First-principles data

Q: What does r²SCAN+rVV10 give for a neutral Ni vacancy in HMnNiO3 (Cmc21) (24-atom cell, from the pure elements)?
A: The formation energy E_f is 2.6 eV.

Task: estimate the HSE result for Ga substituting for Zn (Ga_Zn) in O6 Ra2 Te1 Zn1 (Fm-3m) (1 in 4) (remark: doubtful).
Answer: total spin magnetic moment of the cell 0.000 μB and largest atomic spin magnetic moment 0.000 μB

Q: What does MACE-MPA-0 (machine-learned potential) give for a (0 1 0) slab of Mg5 O6 V1 (C2/m) (9.0 Å film)?
A: The γ_surf is 1.5 J/m².

Task: estimate the HSE12s+SOC result for a (1 0 0) slab of Nb6 Ti2 Zr1 (C2/m) (9.6 Å film) (remark: doubtful: it includes the strain energy of another functional's geometry).
Answer: γ_surf 2.6 J/m²